{"compound": "Si–N bond cleavage in Si(OH)3-NHSi(CH3)3 (a cluster model of SiCN) by H3PO4 in aqueous solution", "system": "3 further explicit waters, etchant at 1 mol/L, associative path", "method": "r2SCAN-D4/SMD//B3LYP-D4", "remark": "this method missed its lab check", "Gibbs energy of the reactant complex relative to the separated reactants (25 °C) [kJ/mol]": -5.0, "Gibbs energy of the first transition state relative to the separated reactants (Si-O forms, 25 °C) [kJ/mol]": 7.6, "Gibbs energy of the intermediate relative to the separated reactants (adduct, 25 °C) [kJ/mol]": -7.2, "Gibbs energy of the second transition state relative to the separated reactants (Si-N breaks and H transfer, 25 °C) [kJ/mol]": 9.9, "Gibbs energy of the product complex relative to the separated reactants (25 °C) [kJ/mol]": -73.7}
{"compound": "Si-Si bond cleavage in SiH(SiH3)(OH)-SiH3 (a cluster model of silicon) by H3PO4 in aqueous solution", "system": "3 further explicit waters, etchant at 1 mol/L, direct path with no adduct", "method": "PBE0-D3(BJ)/SMD//B3LYP-D4", "remark": "this method missed its lab check", "Gibbs energy of the reactant complex relative to the separated reactants (25 °C) [kJ/mol]": 21.3, "Gibbs energy of the transition state relative to the separated reactants (Si-O forms, Si-Si breaks and 2 H transfers, 25 °C) [kJ/mol]": 106.0, "Gibbs energy of the product complex relative to the separated reactants (25 °C) [kJ/mol]": -55.2}
{"compound": "Y-O bond breaking by HF(aq) plus H3O⁺(aq) in Y2O3 modeled as an YCl2(H2O)-OY(OH)2(H2O) cluster", "system": "3 further explicit waters, etchant at 1 mol/L, its parts already together, a path on which the metal first binds the new group", "method": "PBE0-D3(BJ)/SMD//B3LYP-D4", "remark": "this method missed its lab check; includes the metal's uptake of water; the metal may hold too few waters; forms with a further bridge, which can be much lower, were left out", "Gibbs energy of the reactant complex relative to the separated reactants (25 °C) [kJ/mol]": -167.1, "Gibbs energy of the first transition state relative to the separated reactants (Y-F forms, 25 °C) [kJ/mol]": -145.8, "Gibbs energy of the intermediate relative to the separated reactants (with the bond whole and a new group other than water on the metal, 25 °C) [kJ/mol]": -195.5, "Gibbs energy of the second transition state relative to the separated reactants (Y-O breaks, 25 °C) [kJ/mol]": -146.7, "Gibbs energy of the product complex relative to the separated reactants (25 °C) [kJ/mol]": -159.9}
{"compound": "aqueous cleavage of the Si-O bond of Si(OPO(OH)2)(OSiH3)2-OSiH3 (a cluster model of SiO2) by HF with H3O⁺", "system": "3 further explicit waters, etchant at 1 mol/L, its parts already together, associative path", "method": "ωB97M-V/SMD//B3LYP-D4", "remark": "this method missed its lab check", "Gibbs energy of the reactant complex relative to the separated reactants (25 °C) [kJ/mol]": 8.4, "Gibbs energy of the first transition state relative to the separated reactants (Si-F forms and H transfer, 25 °C) [kJ/mol]": 45.6, "Gibbs energy of the first intermediate relative to the separated reactants (adduct, 25 °C) [kJ/mol]": 18.7, "Gibbs energy of the second transition state relative to the separated reactants (H transfer, 25 °C) [kJ/mol]": 31.2, "Gibbs energy of the second intermediate relative to the separated reactants (adduct, 25 °C) [kJ/mol]": 18.3, "Gibbs energy of the third transition state relative to the separated reactants (Si-O breaks, 25 °C) [kJ/mol]": 22.7}
{"compound": "Si–N bond cleavage by F⁻ in the silicon nitride cluster model Si(NH2)(OH)2-N(SiH3)2 in aqueous solution", "system": "3 further explicit waters, etchant at 1 mol/L, associative path", "method": "ωB97M-V/SMD//B3LYP-D4", "remark": "this method missed its lab check", "Gibbs energy of the reactant complex relative to the separated reactants (25 °C) [kJ/mol]": 19.5, "Gibbs energy of the first transition state relative to the separated reactants (Si-F forms, 25 °C) [kJ/mol]": 41.4, "Gibbs energy of the intermediate relative to the separated reactants (adduct, 25 °C) [kJ/mol]": 30.7, "Gibbs energy of the second transition state relative to the separated reactants (Si-N breaks, 25 °C) [kJ/mol]": 80.2, "Gibbs energy of the product complex relative to the separated reactants (25 °C) [kJ/mol]": -9.2}
{"compound": "aqueous cleavage of the Ti-N bond of Ti(OOH)(OH)2-NHTi(OH)3 (a cluster model of titanium nitride in peroxide) by H2O2 (keeping its O-O bond)", "system": "3 further explicit waters, etchant at 1 mol/L, a path on which the metal first binds the new group", "method": "r2SCAN-D4/SMD//B3LYP-D4", "remark": "this method missed its lab check; includes the metal's uptake of water; the metal may hold too few waters; forms with a further bridge, which can be much lower, were left out", "Gibbs energy of the reactant complex relative to the separated reactants (25 °C) [kJ/mol]": 1.9, "Gibbs energy of the first transition state relative to the separated reactants (Ti-O forms, 25 °C) [kJ/mol]": 13.8, "Gibbs energy of the intermediate relative to the separated reactants (with the bond whole and a new group other than water on the metal, 25 °C) [kJ/mol]": -3.0, "Gibbs energy of the second transition state relative to the separated reactants (Ti-N breaks, 25 °C) [kJ/mol]": 58.4, "Gibbs energy of the product complex relative to the separated reactants (25 °C) [kJ/mol]": -75.1}
{"compound": "acidic Si–O hydrolysis (cluster: SiF3-OSi(OH)2F, model for: SiO2, etchant: aq. H3O⁺)", "system": "3 further explicit waters, etchant at 1 mol/L, associative path", "method": "PBE0-D3(BJ)/SMD//B3LYP-D4", "remark": "this method missed its lab check; probably too high, as the hydronium must stay beside the bond", "Gibbs energy of the reactant complex relative to the separated reactants (25 °C) [kJ/mol]": 29.2, "Gibbs energy of the first transition state relative to the separated reactants (Si-O forms and H transfer, 25 °C) [kJ/mol]": 53.2, "Gibbs energy of the first intermediate relative to the separated reactants (adduct, 25 °C) [kJ/mol]": 39.6, "Gibbs energy of the second transition state relative to the separated reactants (2 H transfers, 25 °C) [kJ/mol]": 53.0, "Gibbs energy of the second intermediate relative to the separated reactants (adduct, 25 °C) [kJ/mol]": 53.0, "Gibbs energy of the third intermediate relative to the separated reactants (adduct, 25 °C) [kJ/mol]": 65.1}
{"compound": "attack of water on Si(OH)3-OGa(OH)2(H2O) (a cluster representing gallium silicate) that breaks the Si–O bond in aqueous solution", "system": "3 further explicit waters, in pure water, associative path", "method": "ωB97M-V/C-PCM//B3LYP-D4", "remark": "this method missed its lab check; includes the metal's uptake of water; the metal may hold too few waters; forms with a further bridge, which can be much lower, were left out", "Gibbs energy of the reactant complex relative to the separated reactants (25 °C) [kJ/mol]": -16.3, "Gibbs energy of the first transition state relative to the separated reactants (Si-O forms, 25 °C) [kJ/mol]": 46.3, "Gibbs energy of the first intermediate relative to the separated reactants (adduct, 25 °C) [kJ/mol]": 44.3, "Gibbs energy of the second transition state relative to the separated reactants (H transfer, 25 °C) [kJ/mol]": 62.0, "Gibbs energy of the second intermediate relative to the separated reactants (adduct, 25 °C) [kJ/mol]": 36.3, "Gibbs energy of the third transition state relative to the separated reactants (Si-O breaks, 25 °C) [kJ/mol]": 45.3}
{"compound": "Si–Si cleavage step involving two HF molecules in aqueous silicon etching (cluster model Si(SiH3)2(OH)-SiH3)", "system": "3 further explicit waters, etchant at 1 mol/L, its parts already together, associative path", "method": "PBE0-D3(BJ)/SMD//B3LYP-D4", "remark": "this method missed its lab check", "Gibbs energy of the reactant complex relative to the separated reactants (25 °C) [kJ/mol]": 28.8, "Gibbs energy of the first transition state relative to the separated reactants (Si-F forms and 3 H transfers, 25 °C) [kJ/mol]": 71.6, "Gibbs energy of the first intermediate relative to the separated reactants (adduct, 25 °C) [kJ/mol]": 67.1, "Gibbs energy of the second transition state relative to the separated reactants (Si-Si breaks, 25 °C) [kJ/mol]": 109.0, "Gibbs energy of the second intermediate relative to the separated reactants (with the bond broken and a new group on the center, 25 °C) [kJ/mol]": 94.7, "Gibbs energy of the product complex relative to the separated reactants (25 °C) [kJ/mol]": -61.2}
{"compound": "aqueous cleavage of the Si-O bond of Si(CH=CH2)(OH)2-OSiH3 (a cluster model of a low-k film or a silane's monolayer) by water (helped by H3PO4)", "system": "3 further explicit waters, etchant at 1 mol/L, associative path", "method": "ωB97M-V/SMD//B3LYP-D4", "remark": "this method missed its lab check", "Gibbs energy of the reactant complex relative to the separated reactants (25 °C) [kJ/mol]": 12.8, "Gibbs energy of the first transition state relative to the separated reactants (Si-O forms, 25 °C) [kJ/mol]": 68.5, "Gibbs energy of the first intermediate relative to the separated reactants (adduct, 25 °C) [kJ/mol]": 65.3, "Gibbs energy of the second intermediate relative to the separated reactants (adduct, 25 °C) [kJ/mol]": 87.9, "Gibbs energy of the third transition state relative to the separated reactants (Si-O breaks and H transfer, 25 °C) [kJ/mol]": 90.4, "Gibbs energy of the product complex relative to the separated reactants (25 °C) [kJ/mol]": 45.6}
{"compound": "aqueous cleavage of the Si-Cl bond of Si(OSiH3)3-Cl (a cluster model of SiO2 with leftover Cl) by water (helped by HF)", "system": "3 further explicit waters, etchant at 1 mol/L, associative path", "method": "PBE0-D3(BJ)/SMD//B3LYP-D4", "remark": "this method missed its lab check", "Gibbs energy of the reactant complex relative to the separated reactants (25 °C) [kJ/mol]": 34.2, "Gibbs energy of the first transition state relative to the separated reactants (Si-O forms, 25 °C) [kJ/mol]": 62.6, "Gibbs energy of the intermediate relative to the separated reactants (adduct, 25 °C) [kJ/mol]": 54.1, "Gibbs energy of the product complex relative to the separated reactants (25 °C) [kJ/mol]": -5.5}
{"compound": "aqueous cleavage of the Si-C bond of Si(OH)3-CH2SiH3 (a cluster model of SiC or SiCO) by water (helped by ethylenediamine)", "system": "3 further explicit waters, etchant at 1 mol/L, associative path", "method": "PBE0-D3(BJ)/SMD//B3LYP-D4", "remark": "this method missed its lab check", "Gibbs energy of the reactant complex relative to the separated reactants (25 °C) [kJ/mol]": -1.3, "Gibbs energy of the first transition state relative to the separated reactants (Si-O forms and H transfer, 25 °C) [kJ/mol]": 62.0, "Gibbs energy of the intermediate relative to the separated reactants (adduct, 25 °C) [kJ/mol]": 49.3, "Gibbs energy of the second transition state relative to the separated reactants (Si-C breaks and H transfer, 25 °C) [kJ/mol]": 114.9, "Gibbs energy of the product complex relative to the separated reactants (25 °C) [kJ/mol]": -74.1}